Computed values

When RuTa (Imma, No. 74) is calculated with r²SCAN, the density of states within about 0.2 eV of the Fermi level is 0.562 states/eV per atom and the mean Fermi velocity is 4.569 10⁵ m/s. We ran rMS-RPBEl on CrFePt6 (P4/mmm, No. 123) and found that its density of states within about 0.2 eV of the Fermi level is 1.060 states/eV per atom, its spin polarisation near the Fermi level is 37.00 % and its largest spin moment on one atom is 3.445 μB.